Computed values

Compound	Case	Functional	Volume per cation site [Å³]
Lu-doped rocksalt Al0.75Sc0.25N with 2.08% of the cation sites substituted	stress-free, one quasi-random Al35Sc12LuN48 cell	r2SCAN+rVV10	18.37